Calculated properties

InGaZnO4 (space group P2/m), W on In's site next to a vacancy of Ga, Ga and Zn ordered in rows, charge -1, spin 1/2, on the In site with 6 O at a mean 2.19 Å, about C1 symmetry, nucleus: Ga with 5 O at 1.79 to 2.14 Å, 3.62 Å from the atom with the most spin
functional: hybrid DFT (HSE06)
remark: sensitive to the k-mesh
net spin on the atom (in its Voronoi cell): 0.003 electrons
net s spin on the atom (in its PAW sphere): 0.001 electrons
net p spin on the atom (in its PAW sphere): 0.002 electrons
net d spin on the atom (in its PAW sphere): 0.001 electrons